DFT results

Crystal  Symmetry  Method  Remark  net spin moment [μ_B/atom]
La₈Zn₇C₈Bi  Cm, No. 8  r2SCAN  -  0.0
Ba8La4O11N  Pmm2  r2SCAN  -  0.0
LaTeI  Pmmn, No. 59  HSE06  -  0.0
Y₇Ta₃O₁₈ (yttrium tantalum oxide)  P1̄, No. 2  r2SCAN  -  0.0
ScPd₁₂B₆ (scandium palladium boride)  Cmc2₁, No. 36  r2SCAN  -  0.0
Ni₃₁Si (nickel silicide)  I4/mmm, No. 139  r2SCAN  -  0.7
Cu₂BeGeS₄  I4̄2m, No. 121  r2SCAN+rVV10  -  0.0
KNaS₃ (potassium sodium sulfide)  Cmc2₁, No. 36  r2SCAN+rVV10  -  0.0
Ba₃ZrNb₅O₁₂ (barium zirconium niobium oxide)  P4/nmm, No. 129  r2SCAN  -  0.0
CaIr₂GaGe (calcium iridium gallium germanide)  I4mm, No. 107  r2SCAN  -  0.0
SrPb₃S₄ (strontium lead sulfide)  R3̄m, No. 166  HSE06  -  0.0
Cd₃W(H₂PO₃)₈·4H₂O  P1, No. 1  r2SCAN+rVV10  the magnetic order is undecided  0.0
Y₄ZnSe₃ (yttrium zinc selenide)  I4/mmm, No. 139  r2SCAN  -  0.0
intermetallic Sc₃Rh₂In₃  Cmcm, No. 63  r2SCAN  -  0.0
Rb16MgHg7F32  Pmmm  r2SCAN0  -  0.0
CdSiAsP  I2₁2₁2₁, No. 24  r2SCAN+rVV10  -  0.0